Computed values

Compound	Space group	System	Functional	Remark	Result
BaCuGa2	Cmcm	(001) surface, 10.6 Å film	hybrid DFT (HSE06)	-	density of states within about 0.2 eV of the Fermi level 0.327 states/eV per atom
trigonal CaLaPd2As2	No. 164	-	DFT (r2SCAN)	-	density of states within about 0.4 eV of the Fermi level 0.314 states/eV per atom
Ba2SrS3	-	(100) film, about 11 Å thick ({110} on the underlying cubic axes), with Pb for the outermost Ba	hybrid DFT (HSE06)	-	ionization potential 5.10 eV
monoclinic Ca2GeS4	No. 4	Se on the S site (Se_S) (site 3 of 4), 1 in 16	BEEF-vdW	-	theoretical widest gap near the Fermi level 2.424 eV; theoretical gap between filled and empty levels 2.424 eV
triclinic ScAsS4	No. 2	-	rev-vdW-DF2	-	hole mass (harmonic mean over directions) 1.274 m_e
rhombohedral ZnV2O4	No. 160	neutral vanadium on the Zn site (6-fold site), 28-atom cell	DFT (r2SCAN)	doubtful: the run may have ended in a false, metastable or unconverged electronic or spin state	largest spin moment on one atom 1.760 μB
orthorhombic TiTaNi2Al3Si	No. 25	-	DFT-PBEsol	-	bulk modulus 156 GPa
hexagonal Sr6Cu5AgZn6	No. 174	-	DFT-PBEsol	doubtful: the cell and its end members may not have kept one structure	energy of mixing from SrAgZn and SrCuZn in the P-62m structure 0.295 meV/atom
tetragonal Sc5IrNi4 (110)	No. 123	8.8 Å film	vdW-DF-cx	-	density of states within about 0.2 eV of the Fermi level 0.565 states/eV per atom
hexagonal TaZn3 (0001)	No. 194	6.7 Å film	r²SCAN+SOC	-	work function 4.40 eV
triclinic ordered Hg0.25Zn0.75S0.25Se0.75	No. 1	neutral interstitial Se (Se_i), 32-atom cell, from the pure elements	r²SCAN+SOC	doubtful: it includes the strain energy of another functional's geometry	formation energy 1.86 eV
rhombohedral ordered Hf0.5Zr0.5Ge	No. 166	neutral vacant Zr site (Va_Zr), 28-atom cell, from the pure elements	r²SCAN+SOC	doubtful: it includes the strain energy of another functional's geometry	formation energy 4.75 eV
hexagonal Co4Ni3 (0001)	No. 176	5.9 Å film	DFT (r2SCAN)	-	magnetic moment 1.39 μB/atom
tetragonal Zr4PtAg	No. 123	-	DFT-PBEsol	-	density of states within about 0.2 eV of the Fermi level 0.540 states/eV per atom; shear modulus (Hill average) 52.53 GPa; Young's modulus (Hill average) 138.9 GPa; elastic constant C11 203.8 GPa; elastic constant C12 89.67 GPa; elastic constant C13 109.5 GPa
rhombohedral AsP3	No. 160	-	optB86b-vdW	-	density of states within about 0.4 eV of the Fermi level 0.185 states/eV per atom
tetragonal MgZrRuRh	No. 99	neutral Zr on the Rh site (Zr_Rh), 32-atom cell	HLE17	-	density of states within about 0.4 eV of the Fermi level 0.471 states/eV per atom
orthorhombic Sc2WBiO8 (010)	No. 65	6.9 Å film	DFT-PBEsol	-	density of states within about 0.2 eV of the Fermi level 0.134 states/eV per atom
tetragonal ordered Mg0.5Zn0.5La	No. 123	Y on the La site (Y_La), 1 in 16	DFT (r2SCAN)	-	lattice constant a 3.819 Å; lattice constant c 7.837 Å; mean distance from the doped site to its 13 nearest neighbours 3.464 Å; change in volume per atom -0.948 %
monoclinic Ba3CuIn (010)	No. 12	8.6 Å film	vdW-DF-cx	-	density of states within about 0.2 eV of the Fermi level 0.871 states/eV per atom
orthorhombic La4SbSe2S (110)	No. 74	9.1 Å film	hybrid DFT (HSE06)	-	density of states within about 0.2 eV of the Fermi level 0.341 states/eV per atom
Li2PbGeS3Se	Cm	(010) surface, 13.8 Å film	DFT (r2SCAN)	-	theoretical smallest direct gap 2.510 eV
PbSnSSe	R3m	(11-20) surface, 4.2 Å film	DFT (r2SCAN)	doubtful: the cells may differ in a second way, such as a distortion that only some of them made, so their differences needn't come from the stated change	surface energy 0.15 J/m2
rhombohedral Zr2VCu3	No. 166	-	hybrid DFT (HSE06)	-	bulk modulus 105 GPa
WO2Cl2	Cc	sheet, 3 layers	rVV10	doubtful	hole mass (harmonic mean over directions) 9.080 m_e